Computed values

When monoclinic Y<sub>5</sub>GaTe<sub>4</sub> (C2/m) is calculated with r²SCAN+rVV10, the ΔH<sub>f</sub> is -1.46 eV atom⁻¹.
When MoPt2-type WPt<sub>2</sub>(110) is calculated with PBEsol, the surface formation energy is 2.39 J m⁻².
When monoclinic YHF<sub>2</sub> (P2<sub>1</sub>/m) is calculated with HSE06, the calculated E<sub>g</sub> is 5.54 eV.
When rhombohedral Cu<sub>27</sub>Pb<sub>2</sub>Sn<sub>24</sub>Sb<sub>4</sub> (R-3m) is calculated with r2SCAN, the ΔH<sub>f</sub> is 0.02 eV atom⁻¹.